Task: estimate the r2SCAN+D4 result for LaC9 (R-3m) (no spin).
Answer: formation energy -0.09 eV atom⁻¹

Task: estimate the r²SCAN result for Hf3Cd2N2 (R-3m).
Answer: formation energy -1.09 eV atom⁻¹

Task: estimate the optB86b-vdW result for HfTe2 (P-3c1).
Answer: formation energy -0.79 eV atom⁻¹

Q: What does r²SCAN give for Ni9Au2O13 (Cm)?
A: The formation energy is -0.95 eV atom⁻¹.

Q: What does HSE give for K12SiTe3F10 (Cmmm)?
A: The formation energy is -2.40 eV atom⁻¹.

As measured, La2O3 (P-3m1) has a formation enthalpy of -1794.1 kJ/mol (298 K).
Q: What does HSE give for C-type La2O3?
A: The formation energy is -3.53 eV atom⁻¹.

Task: estimate the r²SCAN result for Zn2Ti5N4 (P-3m1).
Answer: formation energy -1.49 eV atom⁻¹

Q: What does r²SCAN give for CaY3Ge3 (R3c)?
A: The formation energy is -0.89 eV atom⁻¹.

Task: estimate the r²SCAN result for Ni2GaGe3 (R3m).
Answer: formation energy -0.20 eV atom⁻¹

Task: estimate the r2SCAN+rVV10 result for Th5Au2Bi (I4/mcm).
Answer: formation energy -0.46 eV atom⁻¹

Task: estimate the r2SCAN+rVV10 result for GdAgMg8Hg22Te32 (Cm).
Answer: formation energy -0.41 eV atom⁻¹

Q: What does r²SCAN give for FeAu (P4/nmm)?
A: The formation energy is 0.05 eV atom⁻¹.